Calculated properties

[DFT (r2SCAN)] BaMgHfZrO6 (I-4, #82): direction-averaged hole mass mh (harmonic mean) = 1.304 mₑ